Calculations on the reaction [C6H6O3P]* + Ru(tmm)(CO)3 → [C6H6O3P]Ru(tmm)(CO)2* + CO (Ru(tmm)(CO)3 = tricarbonyl(trimethylenemethane)ruthenium) at a full inhibitor layer of phenylphosphonic acid (bound by PhPO3H2 → PC6H6O3* + ½ H2; 1.9 per nm²) on bare Ru(0001) surface (surface cell area 1.57 nm²) with r2SCAN+rVV10 yield a reacting Ru-O distance at the transition state of 2.62 Å and a reacting Ru-C distance at the transition state of 2.66 Å.
Calculations on the reaction Ru(tmm)(CO)3 → Ru(tmm)(CO)2* + CO (Ru(tmm)(CO)3 = tricarbonyl(trimethylenemethane)ruthenium) at a full inhibitor layer of (dimethylamino)trimethylsilane (bound by SiMe3(NMe2) + H* → SiC3H9* + C2H7N; 2.8 per nm²), less one molecule per cell, on native oxide of Co metal (wurtzite CoO(0001) model, 5.7 bridging OH groups per nm²) (surface cell area 1.40 nm²) with r2SCAN+rVV10 yield a reacting Ru-O distance at the transition state of 2.70 Å and a reacting Ru-C distance at the transition state of 2.87 Å.